* HfZrSi in P4/nmm: AM05 mean atomic volume 18.6 Å³ per atom
* Sc2Te in No. 139, under biaxial strain of +3% in the (001) plane, other dimensions fixed: PET-OMat-S (machine-learned potential) lowest zone-centre optic mode frequency (negative when imaginary) 75.05 cm-1
* K2NiBr5 in No. 107: SevenNet-l3i5 (machine-learned potential) mean atomic volume 33.2 Å³ per atom
* ZnAl2SeTe3 in P1: PBEsol (remark: without LO-TO splitting) highest phonon wavenumber at q = 0 (without LO–TO splitting) 343 cm-1
* ZrTaRu2 in No. 225: r2SCAN crystal density 12.00 g/cm^3, mean nearest-neighbour (NN) spacing 2.773 angstrom, lattice parameter a 6.404 angstrom, Ta-site bond length averaged over the 8 nearest neighbours 2.773 angstrom
* Y2Pd2O5 in P42/m: r2SCAN+D3(BJ)-ATM calculated VBM–CBM gap 1.57 eV
* Zr2GeC in R-3m: r2SCAN density of states N(E) averaged over approximately EF ± 0.2 eV 0.419 states/eV per atom, ⟨vF⟩ 5.381 10⁵ m/s, directionally averaged bare plasma frequency 4.789 eV, ħω_p,ab 5.181 eV, c-axis unscreened plasma energy 3.887 eV, ρ0λ averaged over transport directions 14.25 10⁻¹⁶ Ω m²
* L10 CoPt, uniaxial strain ∥ [110]: -2.4%: PBEsol (remark: without LO-TO splitting) highest phonon wavenumber at q = 0 (without LO–TO splitting) 227 cm-1